Computed values

The K_Ga defect in wurtzite gallium nitride (charge +1, spin 3/2, about Cs symmetry, nucleus: Ga with 4 N at 1.93 to 1.95 Å, 1.95 Å from the atom with the most spin, mean of 2 alike) was studied in DFT-HSE06 (remark: a state with opposed spins is lower; the ground state is unsure), where its quadrupole coupling eQVzz/h of ⁶⁹Ga equals 17.5 MHz, its field-gradient asymmetry η equals 0.55, its net spin on the atom (in its Voronoi cell) equals -0.007 electrons, its net s spin on the atom (in its PAW sphere) equals -0.005 electrons, its net p spin on the atom (in its PAW sphere) equals -0.012 electrons and its net d spin on the atom (in its PAW sphere) equals 0.007 electrons.